Calculated properties

reaction of the HF2⁻ anion with Si(GeH3)(OH)F–GeH3 (model compound for SiGe) that cleaves the Si–Ge linkage in water, 3 additional explicit water molecules, 1 M etchant, associative mechanism / r2SCAN-D4/SMD//B3LYP-D4 (remark: this method missed its lab check; the vibrations don't confirm a saddle; ωB97M-V's barriers for Ge and SiGe are far above those from measured etch rates) / Gibbs energy barrier at 25 °C (largest rise from the reactants or any minimum reached first) 33.2 kJ/mol / log10 of the Eyring rate per bond in s⁻¹ (25 °C, 1 mol/L of etchant) 7.0
monoclinic ZrO2, interstitial H atom complexed with Ca on the Zr site, charge 0, spin 1/2, about C1 symmetry, nucleus: Zr with 7 O at 2.09 to 2.17 Å, 2.09 Å from the atom with the most spin / DD-PBE0 on HSE06 geometries (remark: this charge is never the stable one; the isotropic part is numerically unsure by about 3 MHz; the isotropic part lacks core polarization) / isotropic ⁹¹Zr hyperfine coupling a 12.2 MHz
4H-SiC [P63mc, No. 186], C vacancy complexed with Sc on the Si site, 4H polytype, charge -2, spin 1/2, on the hexagonal site of C and the quasi-cubic site of Si, about Cs symmetry, nucleus: Si with 4 C at 1.88 to 1.89 Å, 5.15 Å from the atom with the most spin, mean of 2 alike / PBEsol on HSE06 geometries (remark: the isotropic part lacks core polarization) / isotropic ²⁹Si hyperfine coupling a -34.5 MHz / axial ²⁹Si hyperfine coupling b (A∥ = a + 2b) -3.32 MHz
amorphous In-Ga-Zn oxide (In:Ga:Zn = 2:3:1), O atom (bonded to 1 In and 2 Ga; 3.55 Å from the defect) at interstitial H (charge +1; as a hydroxyl; nearest metals Ga at 2.4 Å, Ga at 2.5 Å, Ga at 2.9 Å, Ga at 2.9 Å and In at 3.4 Å) / HSE06 on r2SCAN geometries (remark: such values missed their lab check; a learned potential made the glass) / quadrupole coupling C_Q of ¹⁷O 4.55 MHz
free-standing Hf0.5Zr0.5O2 slab (parent phase: polar orthorhombic Pca21, orientation: (101), cation layers: 8), polar c axis, alternating Hf and Zr planes, 1×2 supercell, 1 F⁻ adsorbed on the positive surface and 1 O replaced by F on the negative surface per 74 Å² cell / r2SCAN on r2SCAN+rVV10 geometries (remark: not checked against measurements; includes the effect of the field from its faces' net charge; the bare film is only metastable) / energy change from the bare film (per pair of charges put on the faces, taking up HF and giving off H2O, negative if favorable) -4.720 eV
(101) surface of α-cristobalite SiO2 with 4.9 Q³ silanols/nm², band of the O-H stretch of weakly hydrogen-bonded OH bonded to Si (2 modes per cell) at the reacting site before the step O-Ru(C5H5)* + HCOOH → O-Ru(O2CH)* + CpH (earlier: RuCp2 binds at O-H and loses Cp as CpH), A_cell = 1.6 nm² / rev-vdW-DF2 / mean length of the stretching bonds 0.981 Å
bare AlN(10-10) slab, etch step CF4(g) → CF2 (on 1 N) + 2 F (each on 1 Al), with the surface's Al-N formed, and Al-N parted (CF4 breaking its C-F bond), 0.93 nm² slab model / r2SCAN+rVV10 (remark: crowded by its periodic images) / zero-point correction to the activation barrier (from the adsorbed state) -0.08 eV / zero-point correction to the transition-state energy (relative to the separated reactants) -0.07 eV / zero-point correction to the adsorption energy before reaction 0.01 eV / zero-point correction to the reaction energy (from the separated reactants to the product) 0.01 eV
amorphous ternary oxide containing indium and zinc in a mole ratio of 2 to 1, O atom (bonded to 3 In; to 4 In without the defect; 2.43 Å from the defect) at an O vacancy holding one H (charge +1; as H on metal; the missing O was bonded to 4 In; nearest metals In at 2.1 Å, In at 2.2 Å, In at 2.4 Å, In at 2.8 Å and Zn at 3.7 Å) / r2SCAN (remark: not checked against measurements; a learned potential made the glass; the structure isn't a minimum in HSE06; without the cell's charged background, about 0.2 eV higher per unit of positive charge; with the core hole its sign may differ) / initial-state O 1s binding-energy shift (relative to its element's mean in the defect-free film) -0.24 eV / initial-state O 1s binding-energy shift (relative to the same atom without the defect) 0.24 eV
hafnium oxide (HfO2) [Pca21, No. 29], interstitial H atom complexed with Ti on the Hf site, charge -3, spin 1, about C1 symmetry, nucleus: Ti with 7 O at 2.18 to 2.41 Å, part of the defect and with the most spin / PBEsol on HSE06 geometries (remark: the electron may be partly the host's own) / net spin on the atom (in its Voronoi cell) 1.486 electrons
interstitial hydrogen in amorphous InGaZnO4, 168-atom supercell, sample 7 / r2SCAN (remark: a learned potential made the glass; the activation energy is too high, to judge by measurements) / long-range migration barrier from the deepest site (charge +1) 1.08 eV
clean (100) surface of TiN, N atom (bonded to H and 2 C, and to Ti of the surface) of intact adsorbed HNEtMe, adsorption density 0.86 nm⁻² / r2SCAN on r2SCAN+rVV10 geometries (remark: the hole is probably overscreened in this small cell) / Bader charge of N (with the core hole, counting its charge) -1.26 e / adsorbate's gain of Bader electrons with the core hole (which overstates the charge transfer) 0.54
self-trapped holes (a peroxide at charge +2) in amorphous In-Ga-Zn oxide (In:Ga:Zn = 1:4:1) / HSE06 (relaxed in HSE06) (remark: a learned potential made the glass; not checked against measurements, and a related check on crystals missed) / standard deviation over sites at the top of the valence band of the transition level (+2/0) 0.23 eV / standard deviation over sites at the top of the valence band of the transition level above valence band (+2/0) 0.23 eV
Ti-Al compound TiAl3 [I4/mmm, No. 139], Cr on the Al site, lowest-energy inequivalent site, rich limits bounded by the elemental phases or spontaneous vacancy formation, competing compounds not considered / RPBE on r2SCAN geometries (remark: not checked against measurements) / solution energy (Ti-rich, Cr from bulk Cr) 0.80 eV / solution energy (Al-rich, Cr from bulk Cr) 1.32 eV
thermal ALD of Ni on Ni(111) from Ni(dmap)2, then O2, doses: 10 Pa for 2 s then 100 Pa for 10 s, with 5 s purges, dmap: 1-dimethylamino-2-propoxide / a mean-field microkinetic model on RPBE//rev-vdW-DF2 (worse than guessing on published processes) (remark: this model missed its lab check; the growth of metal is probably false, as such processes give oxides; the model has no sink for the precursor's carbon, so any that stays limits growth; saturation is unsure, as dense layers rebuild the surface; no growth of Ni, with solid NiO favoured; that may be false, as this functional puts deposition too far uphill) / net Ni growth per cycle (100 °C) 0.00 atoms/nm² / net Ni growth per cycle (200 °C) 0.00 atoms/nm²
V_O in a-SnO2 / HISS (remark: a learned potential made the glass; not checked against measurements) / standard deviation over sites of the lowest single-hop barrier (charge +2, the vacancy moves) 0.49 eV
hexagonal La2O3 [P-3m1, No. 164], Co on the La site, total magnetic moment 3 μB for q = -1 and 2 μB for q = -2, metastable configuration at q = -2 / HISS (remark: it has rearranged away from the named sites; this method missed its lab check) / transition level above valence band (-1/-2) 4.89 eV / transition level below conduction band (-1/-2) 1.00 eV
amorphous Si2N2O surface with 1.7 NH2/nm², 3.4 OH/nm² and 3.4 NH/nm², etch step (*N)(*O)2Si(NH2) + HF(g) + HF(g) → (*N)(*O)2SiF + HF(g) + NH3(g) (HF replacing NH2, with a second HF as the proton's relay), Si site with initial bond lengths Si-O 1.63, 1.64 Å and Si-N 1.71, 1.72 Å, breaking the 1.71 Å bond, 1.18 nm² cell / HSE06-D3(BJ)//r2SCAN+rVV10 (remark: not checked against measurements; its edge-sharing tetrahedra may be unusually reactive; one patch of a glass that a learned potential made; one site of one small amorphous model; the surface is metastable, as it has a lower form) / reaction energy (from the separated reactants to the separated products) -0.83 eV / reaction energy (from the separated reactants to the adsorbed products, before desorption) -1.91 eV / desorption energy of both gaseous products 1.08 eV
Pca2₁ Hf0.75Zr0.25O2 with 12.5% Sc on cation sites, compensated by vacancies on 3.12% of O sites, unstressed, disorder represented by a single Hf21Zr7Sc4O62 quasirandom cell / LDA (remark: not checked against measurements) / lattice constant a 5.134 Å / lattice constant b 4.998 Å / lattice constant c 5.025 Å
BAs [F-43m], In on B's site at the As core of the 90° Shockley partial, Burgers vector 1/6⟨112⟩, line along ⟨110⟩, glide plane (111), core structure: glide set, with the double-period reconstruction, one defect per 13.5 Å of line / r2SCAN (remark: not checked against measurements; includes the potential of a charged line, which depends on the cell) / transition level above the bulk valence band (0/-2, at the core) 0.47 eV
In vacancy near the interface of Al2O3 on an In-terminated InP(001) surface, d = 6.5 Å from interface 1 on the InP side, upper InP (001) face with cation termination contacting Al2O3, 4×P coordination / HSE06 (remark: one site in one model) / net spin moment (charge state -2) 1 μB / shortest distance across the vacancy, P-P (charge state -2) 3.62 Å / largest Hirshfeld spin of one atom, on P (charge state -2) 0.65 μB
a-InGaZnO (In:Ga:Zn = 4:1:1), In atom (bonded to 5 O; 3.64 Å from the defect) at an O vacancy with one H 2.9 Å away (charge -1; as H on metal; the missing O was bonded to 3 In and 1 Zn; the metals nearest to the vacant site are In at 1.9 Å, In at 2.1 Å, Zn at 2.2 Å, In at 2.2 Å and In at 3.6 Å) / r2SCAN (remark: not checked against measurements; a learned potential made the glass; it may ionize in a larger cell; metals trap two of the electrons, and in HSE06 such forms are almost never as stable as charge +1; without the cell's charged background, about 0.2 eV higher per unit of positive charge; with the core hole its sign may differ) / initial-state In 1s binding-energy shift (relative to its element's mean in the defect-free film) -0.30 eV / initial-state In 1s binding-energy shift (relative to the same atom without the defect) 0.11 eV
Hf-site W near the a-HfO2/a-SiO2 interface, 0.3 Å into the amorphous HfO2 from interface 2, at a site bonded to 7 O, Fermi level at the VBM of amorphous HfO2, against bcc W and hcp Hf / HISS (remark: one site in one model; includes a wider rearrangement of the stack; not converged with the cell's size; a hybrid's energy for a metal is a doubtful reference; not checked against measurements) / formation energy (charge -2) 15.85 eV / formation energy (charge -3) 20.86 eV / formation energy (charge -4) 27.13 eV
alpha-Al2O3 [R-3c], Ga on Al's site next to Si on Al's site, charge 0, spin 1/2, about C3 symmetry, nucleus: Ga with 3 O at 1.96 Å, part of the defect and with the most spin / HSE06 (remark: this charge is never the stable one; the isotropic part lacks core polarization) / principal ⁶⁹Ga hyperfine value (smallest in size) 9001 MHz / principal ⁶⁹Ga hyperfine value (middle in size) 9001 MHz / principal ⁶⁹Ga hyperfine value (largest in size) 9021 MHz
clean Ge(001)-2×1, band of the scissor of BH2 bonded to two Ge (one mode per cell) at the reacting site after the step BH3(g) → BH2* + H* (at the two atoms of one dimer (bare Ge and bare Ge)), 2.6 nm² cell / PBEsol (remark: not checked against measurements; other bonds also changed, which the equation doesn't show; the product may have lower forms) / infrared intensity (per cell, field normal to the surface) 5.7 km/mol
gas-phase abstraction MoH2(EtCp)2 + OH → MoH2(cyclo[C(CH2CH2)CHCHCHCH])(EtCp) + H2O / ωB97M-V//ωB97X-D3(BJ) (remark: this method missed its lab check on activation energies) / activation enthalpy at 298 K (from separated reactants, doublet path) 4.9 kJ/mol
BN [P63/mmc, No. 194], layered hexagonal structure, (10-10)[-12-10] shear, other stresses relaxed / optB88-vdW (remark: past the first instability in r2SCAN+rVV10) / true shear stress (at 3.5% shear strain) 11.9 GPa / true shear stress (at 7% shear strain) 23.6 GPa / true shear stress (at 10.5% shear strain) 34.9 GPa / true shear stress (at 14% shear strain) 45.7 GPa / true shear stress (at 17.5% shear strain) 56.0 GPa / true shear stress (at 21% shear strain) 65.2 GPa
cubic Y2O3 [Ia-3, No. 206], Cl on the O site, charge -1, spin 1, about C1 symmetry, nucleus: Y with 6 O at 2.23 to 2.36 Å, 5.45 Å from the atom with the most spin / DD-PBE0 on HSE06 geometries / net spin on the atom (in its Voronoi cell) 0.119 electrons
Al(MeCp)Cl2 adsorbed on Al-terminated D023-ZrAl3(110) / rev-vdW-DF2 / shortest bond from adsorbate Al to surface Zr 2.81 Å / shortest bond from adsorbate Al to surface Al 2.83 Å / shortest bond from adsorbate Cl to surface Al 2.36 Å / longest C-C bond length within the adsorbate 1.49 Å / Al-C bond length within the adsorbate 2.09 Å / longest Al-Cl bond length within the adsorbate 2.44 Å
Nb2N [P-31m], Pt migration by the vacancy mechanism, on Nb's site, paired with a vacancy of Nb, rich limits set by the pure elements or spontaneous vacancies, ignoring other compounds / optB86b-vdW on r2SCAN geometries (remark: the same calculation in r2SCAN missed its lab check; diffusion in real samples may be far faster) / activation energy of diffusion with equilibrium vacancies (Nb-rich) 5.83 eV / activation energy of diffusion with equilibrium vacancies (N-rich) 4.25 eV
SiO2 on Si(001) under 1.5% biaxial compression, O atom (bonded to 2 Si at 1.63 to 1.72 Å with an angle of 135°; 2.9 Å from the defect's centre; 0.5 Å into the Si from the interface) at a Si vacancy (charge -2; 2.1 Å into the Si from the interface) in a stack / PBEsol ΔSCF on HSE06 geometries (remark: atoms' shifts narrowly missed their lab check; one small model of the interface; includes this model's interface dipole) / core-level O 1s binding-energy shift (relative to the mean line inside the amorphous SiO2 without the defect) -2.70 eV / initial-state part of the O 1s shift (relative to the mean line inside the amorphous SiO2 without the defect) -1.01 eV / final-state (screening) part of the O 1s shift (relative to the mean line inside the amorphous SiO2 without the defect) -1.69 eV
a-InGaZnO (In:Ga:Zn = 1:3:6), O atom (neighbours Ga at 1.84 Å (which has 4 O), Zn at 1.87 Å (4 O), Ga at 1.95 Å (3 O); 3.39 Å from the defect) at an O vacancy holding one H (charge -1; as H on metal; the missing O was bonded to 1 Ga and 3 Zn; nearest metals Zn at 1.9 Å, Zn at 2.0 Å, Ga at 2.1 Å, Zn at 2.7 Å and Ga at 2.8 Å) / r2SCAN (remark: such values missed their lab check; a learned potential made the glass; metals trap two of the electrons, and in HSE06 such forms are almost never as stable as charge +1) / quadrupole coupling C_Q of ¹⁷O 4.84 MHz / field-gradient asymmetry η 0.38
Si on In's site with added H near the interface of amorphous HfO2 on amorphous In2O3, 3.1 Å into the amorphous In2O3 from interface 1 / HSE06 (remark: one site in one model; includes a wider rearrangement of the stack; its depth differs with its charge; not checked against measurements) / binding energy (positive if bound) relative to a free H atom (Fermi level at the VBM of amorphous In2O3) 5.61 eV / binding energy (positive if bound) relative to a free H atom (Fermi level at mid-gap of amorphous In2O3) 4.59 eV